DFT results

r2SCAN+D3(BJ) predicts that the P_S defect (site 1 of 2) in trigonal In8S2Se5Te (P3m1, No. 156) (1 in 6) has an a of 4.039 Å, a cell parameter along the c axis of 33.47 Å, a ⟨d⟩ from the doped site to its 3 NNs of 2.522 Å and a relative change in volume per atom of -0.136 %.

GGA-PBEsol predicts that the Au_Ni defect (6-fold site) in hexagonal intermetallic PuNi5 (P6/mmm, No. 191) (1 in 30) has an a of 4.835 Å, a cell parameter along the c axis of 3.922 Å, a ⟨d⟩ from the doped site to its 6 NNs of 2.499 Å and a relative change in volume per atom of 1.943 %.

r²SCAN predicts that monoclinic Hg4S3Se3Zn2 (Cm, No. 8) has an a of 7.165 Å, a cell length b of 4.145 Å, a cell parameter along the c axis of 20.63 Å, a ρ of 6.863 g/cc, an average nearest-neighbor distance of 2.512 Å and an average distance d_avg from S to the 4 nearest atoms of 2.535 Å.

r²SCAN predicts that trigonal Ba3Zr2TaO9 (barium zirconium tantalum oxide) (P-3m1, No. 164) has an a of 5.894 Å and a cell parameter along the c axis of 7.219 Å.

r²SCAN gives monoclinic C3Ge2Si3 (Pm, No. 6) an a of 4.795 Å, a cell length b of 3.130 Å and a cell parameter along the c axis of 6.940 Å.

r²SCAN predicts that the N_O defect (next to 1 Sn) in tetragonal Sr4MnSnO8 (strontium manganese tin oxide) (P4/mmm, No. 123) (1 in 16) (remark: not the ground state) has an a of 3.947 Å, a cell parameter along the c axis of 12.60 Å, an avg. dopant–NN distance of 2.163 Å and a relative change in volume per atom of 1.023 %.

r²SCAN predicts that tetragonal ordered CuIn1.5Ga0.5 (P-4m2, No. 115) has an a of 4.373 Å and a cell parameter along the c axis of 6.154 Å.

r²SCAN predicts that LiMnO2 (Fddd) has an a of 7.940 Å, a cell length b of 7.982 Å and a cell parameter along the c axis of 9.249 Å.

r2SCAN+D3(BJ) gives I substituting for Cl (site 1 of 2) in Bi2STeCl2 (P3m1) (1 in 8) an a of 4.157 Å, a cell parameter along the c axis of 12.58 Å, a ⟨d⟩ from the doped site to its 3 NNs of 3.234 Å and a relative change in volume per atom of 2.760 %.

GGA-PBEsol gives Sc4C2F (R-3m) an a of 3.284 Å, a cell parameter along the c axis of 33.02 Å, a ρ of 3.600 g/cc, an average nearest-neighbor distance of 2.264 Å and a min. internuclear distance of 2.204 Å.

GGA-PBEsol gives cubic intermetallic HoIn3 (Pm-3m, No. 221) an a of 4.560 Å. As measured, it has a = 4.57 Å (ordered Cu3Au type).

r²SCAN gives the P_N defect in orthorhombic Zr3SnN (zirconium tin nitride) (Cmcm, No. 63) (1 in 6) an a of 3.542 Å, a cell length b of 11.73 Å, a cell parameter along the c axis of 9.093 Å, a ⟨d⟩ from the doped site to its 6 NNs of 2.502 Å and a relative change in volume per atom of 2.776 %.